Calculated properties

harmonic transition-state theory on rev-vdW-DF2 gives I scission step SiIOC(CH3)(CHC(CH3)(O))* → SiOC(CH3)(CHC(CH3)(O))* + I* on the Co/Si termination of CoSi2(110) (remark: this method missed its lab check on barriers; DFT didn't follow the whole path) a log10 of the forward rate coefficient in s⁻¹ at 200 °C of 8.9, a log10 of the forward rate coefficient in s⁻¹ at 300 °C of 9.5, a log10 of the forward rate coefficient in s⁻¹ at 400 °C of 10.0 and a common logarithm of the rate constant of the back reaction in s⁻¹ per site, at 300 °C and unit coverages of 9.2.